DFT results

- wurtzite AlN, Al-site Re, charge +3, spin 1/2, about Cs symmetry, nucleus: Al with 4 N at 1.84 to 2.06 Å, 3.12 Å from the atom with the most spin, mean of 2 alike: PBEsol on HSE06 geometries (remark: the isotropic part lacks core polarization) isotropic ²⁷Al hyperfine coupling a 7.53 MHz, axial ²⁷Al hyperfine coupling b (A∥ = a + 2b) 0.87 MHz